{"compound": "HfPtSSe₃", "space_group": "Pm", "method": "PBE+D3(BJ)", "average volume per atom [Å^3/atom]": 21}